First-principles data

Crystal & Symmetry & Case & Method & Remark & Result \\
\hline
a single Ag adatom on Nb(110) & - & - & r²SCAN+rVV10 & this method missed its lab check on metal adatoms & adatom adsorption energy, E_ads = E(slab+atom) − E(slab) − E(atom) -3.166 eV \\
freestanding ZrO₂ membrane with (100) faces and 6 cation layers, derived from the antipolar orthorhombic Pbca polymorph & - & Miller indices refer to a 10.1 × 5.3 × 5.1 Å cell, 1 O per 27 Å² cell on each surface replaced by 2 F each & HSE06 on r²SCAN+rVV10 geometries & not checked against measurements; the bare film is only metastable & ΔE_rxn per O exchanged for 2 F (clean-slab reference, HF consumed, H₂O formed, negative if favored) -2.420 eV; ionisation potential shift relative to the clean slab (measured from the bulk valence band maximum, averaged over the two faces) 1.32 eV \\
Si(111) with a monolayer of Cl (one on each outermost Si atom) & - & etch step (*Si)3SiCl + H2O(g) → (*Si)2SiCl(OH) + *SiH (H2O breaking the Si-Si back bond), simulation box with 1.15 nm² in-plane area & RPBE//r²SCAN+rVV10 & r2SCAN+rVV10 missed its lab check on barriers & E(TS) − E(adsorbed reactants) 2.80 eV; saddle-point energy relative to the separated-reactant asymptote 2.86 eV; ΔE‡_rev 1.63 eV; overall energy barrier (largest rise from any state to a later one) 2.86 eV \\
SiHCl₃* dissociation into SiHCl₂* and Cl* on Si-terminated NbSi₂(101̄2) with 5.2 preadsorbed I atoms per nm² & - & slab area 1.53 × 10⁻¹⁴ cm² per cell & harmonic transition-state theory on RPBE//rev-vdW-DF2 & - & log10(k_rev/s⁻¹) at 300 °C, per site at unit coverages -8.2; log10(sr) at 300 °C, with sr the reactive sticking coefficient without blocking by the layer -26.6 \\
sphalerite ZnSe & - & P(Se), [defect] = 1×10²⁰ cm⁻³, q = -1, ignoring scattering from mobile carriers & HSE06 (partly with r²SCAN force constants) + T-matrix and Boltzmann transport & the same calculation in r2SCAN missed its lab check on dopants that give free carriers; the defect's scattering is probably a little low & LTC at room temperature with the defect modelled solely by changes in interatomic force constants 16.4 W/(m K) \\
hydroxyl-terminated monoclinic HfO₂(1̄11) with 2.3 terminal and 2.3 bridged OH per nm² & - & band of the torsion of OH bonded to Hf (one mode per cell) at the reacting site before the step O-H* + O-MoO2Cl* → (O)2MoO2* + HCl (earlier: MoO2Cl2 binds at O-H and loses Cl as HCl), computational cell 1.3 nm² in area & r²SCAN+rVV10 & not checked against measurements; other bonds also changed, which the equation doesn't show & IR intensity per cell with the field normal to the surface 31 km/mol \\
a free-standing (010) film of 10 cation layers cut from θ (C2/m) Al2O3 & - & indexed on a 11.8 × 2.9 × 5.6 Å cell, with 3 H2O taken up on each face per 64 Å² cell & r²SCAN+rVV10 & not checked against measurements & average M–OH bond length for surface OH coordinated to 2 cations 1.85 angstrom; mean net Bader charge of OH bridging 2 cations at the surface -0.87 e \\
4H-SiC & P63mc & B on Si's site next to interstitial F, 4H polytype, charge -1, spin 1/2, on the quasi-cubic site of Si, about C1 symmetry & r²SCAN on HSE06 geometries & this charge is never the stable one & integrated spin density summed over all B sites 0.01 electrons; integrated spin density summed over all C sites 0.76 electrons; integrated spin density summed over all F sites 0.08 electrons; integrated spin density summed over all Si sites 0.15 electrons \\
zinc-blende InP & - & nearest-neighbor P(In)–P(In) pair, charge +1, spin 1/2, about C1 symmetry, nucleus: P with 3 In at 2.55 to 2.56 Å and 1 P at 2.63 Å, with the most spin & PBEsol on HSE06 geometries & this charge is never the stable one; the isotropic part lacks core polarization; in a test radical the isotropic part was over 25% off the all-electron value & isotropic hfcc a(³¹P) 784 MHz; b(³¹P) (A∥ = a + 2b) 72.6 MHz \\
a shorted capacitor of polar (Pca21) Hf0.5Zr0.5O2 (001) between Nb(110) electrodes & - & 8 cation planes thick, ordered alloy, bcc Nb strained to fit the film, abrupt single-domain model, polarization counted from cubic fluorite, polarized from bottom to top, with one O moved from the film's outermost layer into the electrode at the top interface, one per 79 Å², neutral cell & PBEsol with a finer k-mesh on r²SCAN+rVV10 geometries & the same calculation in r2SCAN+rVV10 missed its lab check & energy to transfer that O atom into the electrode 0.71 eV \\
surface obtained by adding 14.3 N atoms per nm² to bare Mo(110) & - & recoil ejection of N from the surface, one trajectory with 8.372 eV imparted along the outward normal to the topmost atom, N, held to the surface by 2 N-Mo bonds, 0.84 nm² surface cell at 0 K & r²SCAN molecular dynamics & - & local magnetic moment in the atomic spheres of the N at 5.23 fs 0.00 μ_B; local magnetic moment in the atomic spheres of the N at 11.66 fs 1.07 μ_B; local magnetic moment in the atomic spheres of the N at 19.66 fs 1.42 μ_B; local magnetic moment in the atomic spheres of the N at 29.15 fs 1.65 μ_B; local magnetic moment in the atomic spheres of the N at 39.94 fs 1.76 μ_B; local magnetic moment in the atomic spheres of the N at 53.88 fs 1.84 μ_B \\
reaction NiCp(NO)* + H* → Ni(NO)* + CpH* on Al/Ni-terminated NiAl(110) precovered with 10.7 H per nm² & - & slab area 0.94 × 10⁻¹⁴ cm² per cell & harmonic transition-state theory on rev-vdW-DF2 & this method missed its lab check on clean surfaces' barriers; the layer rearranges into a higher form than its reference, and a lower one may exist; the path's real top is probably higher; the barrier may be too low, as DFT didn't follow the whole path; a lower path may have been missed; only an estimate, as no saddle converged; may be too fast, as any rise to the separated fragments isn't counted & log10(kf/s⁻¹) at 200 °C, per site at unit coverages -8.0; log10(kf/s⁻¹) at 300 °C, per site at unit coverages -3.9; log10(kf/s⁻¹) at 400 °C, per site at unit coverages -1.0 \\
*CFO → *CF + *O over Rh(100) & - & - & optB88-vdW//rev-vdW-DF2 & the same calculation in rev-vdW-DF2 missed its lab check & activation energy from the adsorbed reactant 1.05 eV \\
Mo₂C & Pbcn & zinc diffusion by exchange with a vacancy, on the Mo site, paired with a V_Mo, axes a < c < b & optB86b-vdW on r²SCAN geometries & the same calculation in r2SCAN missed its lab check & diffusion activation energy at constant vacancy concentration 2.52 eV \\
ScN & Fm-3m & in tension along [111], other stresses relaxed & r²SCAN & past the first instability in r2SCAN & transverse strain ε_[11̄0] under an applied tensile strain of 25% -1.1 %; transverse strain ε_[11̄0] under an applied tensile strain of 27.5% -0.8 %; transverse strain ε_[11̄0] under an applied tensile strain of 30% -0.6 %; transverse strain ε_[11̄0] under an applied tensile strain of 32.5% -0.4 %; transverse strain ε_[11̄0] under an applied tensile strain of 35% -0.3 %; transverse strain ε_[11̄0] under an applied tensile strain of 37.5% -0.2 % \\
α-quartz SiO2(10-10) with 7.6 vicinal silanols per nm² & - & ordered monolayer of the silanetriol C10H7F17O3Si (O-H* + R-Si(OH)3 → O-Si(OH)2R* + H2O, R = 1H,1H,2H,2H-perfluorodecyl), coverage 3.82 molecules nm⁻², 1 per surface cell & rev-vdW-DF2 & not checked against measurements; the silanes aren't cross-linked & energy of reaction per attached molecule starting from the unfunctionalised substrate and the gas (negative if downhill) -1.12 eV; monolayer formation energy per unit area from the uncoated surface and the gas (negative if favourable) -4.3 eV/nm² \\